Compound & Symmetry & Functional & Mean electron mass [m_e] \\
\hline
Mg₃BeS₃Se & R3m & PBEsol & 0.25 \\
SnSb₂O₆ & C2/c & HISS+SOC & 0.56 \\
B₄AsBi₃ & I4̄2m & LDA & 0.30 \\
ScLiC & F4̄3m & mTASK & 0.85 \\